crystal & symmetry & system & method & result \\
\hline
WIr$_2$Al & - & (110)-oriented slab, thickness of about 10 Å, with substitution of the outermost Al by Ag & hybrid DFT (HSE06) & N(E) within ~0.2 eV of E$_F$ 0.411 states/eV per atom \\
HfAgGe$_2$ & P4/nmm & - & PET-MAD-S 1.6 (machine-learned potential) & V/N 17.6 Å^3/atom \\